Calculated properties

| compound | space group | system | functional | remark | result |
|---|---|---|---|---|---|
| porous low-k organosilicate glass (SiCOH) with two methyl groups per three Si atoms (simulated as Si₂₇C₁₈O₄₅H₅₄) | - | one Kr atom, at the transition state in the bottleneck of one simulation cell, centered 2.69 Å from the nearest atom of the unperturbed glass, shortest contact Kr···H 2.78 Å | r²SCAN+rVV10 | the glass is a bond-switching model | Kr Bader charge 0.01 e; max. glass-atom displacement 0.26 angstrom; glass deformation energy E_def 0.03 eV |
| adsorbed SiCl₂I₂ on the Mo–Si-terminated t-MoSi₂(110) surface (t = tetragonal) | - | - | detailed balance with unit sticking on rev-vdW-DF2 | this method missed its lab check on binding energies | desorption rate constant at 200 °C, log10(k/s⁻¹) -11.6; desorption rate constant at 300 °C, log10(k/s⁻¹) -6.6; desorption rate constant at 400 °C, log10(k/s⁻¹) -3.2 |
| Heusler Cu2ZrAl | Fm-3m | r2SCAN structure | HSE06 + Boltzmann transport with a constant mean free path | the same calculation in r2SCAN missed its lab check | single-band carrier concentration at 295 K from the absolute value of the mean R_H 3.41 ×10²² cm⁻³; Hall mobility per nm of mean free path at 295 K 1.47 cm²/Vs |
| bare wurtzite ZnO(10-10) | - | ligand transfer O* + Hacnac → O-H* + acnac* (acnac = 4-iminopent-2-en-2-olate), which hands acnac to a top Zn atom (originally bonded to 3 O), 1.34 nm² cell | r²SCAN+rVV10 | - | bond distance of the new O–Zn bond in the final state 1.95 angstrom; bond distance of the new H–O bond in the final state 1.04 angstrom |
| gaseous SnH3(vinyl)⁺ | - | doublet, rearranged, cation of: trihydrido(vinyl)tin | ωB97X-D3(BJ) | - | net atomic charge of tin in the Hirshfeld scheme 0.64 e; Hirshfeld atomic spin population of tin 0.70 |
| zinc-blende gallium monoarsenide | - | Si_As–Hᵢ pair, charge 0, nearly C3v symmetry, local vibrational mode: the 3rd highest of 6, mainly a stretch of Ga-Si | DFT-r2SCAN | - | kinetic energy distribution (KED) fraction for the Si atom in the defect 0.78; largest single-atom fractional contribution to the mode kinetic energy among the 3 Ga neighbors 2.37 Å away from the Si of the defect 0.13; fraction of the mode's kinetic energy on a Ga atom 2.37 Å from the defect's Si atom (2nd largest fraction among 3 such atoms) 0.04; mode KE fraction on one Ga at 2.37 Å from defect Si (3rd highest of 3 values) 0.03; kinetic energy distribution (KED) fraction for the H atom in the defect 0.02; displacement angle θ relative to ⟨111⟩ (defect Si) 22 degrees |
| solid Sn(Me)Cl3 | - | molecular crystal, space group Pna21 | PBE0-D4//rev-vdW-DF2 | the same calculation in rev-vdW-DF2 missed its lab check on differences between like compounds | sublimation energy at 0 K without ZPE 73.1 kJ mol⁻¹; Δ_subH at 298 K 67.7 kJ mol⁻¹; D4 term of the sublimation energy excluding zero-point and thermal effects 66.3 kJ mol⁻¹ |
| amorphous AlOF | - | reaction Al(py)* + pyridine(g) → Al(py)2* (py = pyridine) at a top Al atom (originally bonded to 4 F and 2 O), restructured surface, 1.39 nm² supercell | rev-vdW-DF2//r²SCAN+rVV10 | not checked against measurements; a state may be metastable; crowded by its periodic images; one site of one small amorphous model | reaction energy of the ligand uptake step 0.56 eV |
| clean W(110) surface | - | reaction Hf(NEtMe)4 → C12H31HfN4* + H* (by C-H scission; Hf(NEtMe)4 = tetrakis(ethylmethylamido)hafnium) at a full inhibitor layer of (dimethylamino)trimethylsilane (bound by SiMe3(NMe2) → SiC5H14N* + ½ H2; 2.0 per nm²), 1.48 nm² surface unit cell | r²SCAN+rVV10 | not checked against measurements; the inhibitors move aside, over an unknown barrier | apparent barrier (transition state vs. separated reactants) 0.59 eV; activation barrier relative to the adsorbed state 1.37 eV; ΔE‡ shift of the TS level by the inhibitor (inhibited − uninhibited, best site on each) 4.00 eV; reaction energy to the adsorbed products, relative to the separated reactants -0.63 eV |
| clean Ru(0001) surface | - | reaction [C5H6O2]H* + Hf(NMe2)4 → [C5H6O2]Hf(NMe2)3* + HNMe2 (Hf(NMe2)4 = tetrakis(dimethylamido)hafnium) at a full inhibitor layer of acetylacetone (enol) (bound by Hacac → C5H7O2* + ½ H2; 2.5 per nm²), less one molecule per cell,, 1.57 nm² surface unit cell | r²SCAN+rVV10 | an unconfirmed saddle | transition-state H–N distance (reacting atoms) 2.04 angstrom; transition-state Hf–O distance (reacting atoms) 3.71 angstrom; transition-state O–H distance (reacting atoms) 1.00 angstrom; transition-state Hf–N distance (reacting atoms) 2.11 angstrom |
| methylated amorphous SiO2 (a model of SiOCH), with 2.8 Si-CH3 and 1.4 OH per nm² | - | Si2Cl6 adsorbed, 1.45 nm² cell | transition-state theory on rev-vdW-DF2//r²SCAN+rVV10 | not checked against measurements; one patch of a glass that a learned potential made; the slab may have a lower form | base-10 logarithm of the rate constant for desorption of the intact molecule in s⁻¹ at 150 °C 12.2 |
| conversion of the ring species cyclo[CCHCHCHCH]* to cyclo[CCCHCHCH]* with release of H* onto Ni/Si-terminated NiSi(111) | - | - | optB88-vdW//rev-vdW-DF2 | not checked against measurements | reaction energy at infinite separation of the adsorbed species -0.53 eV |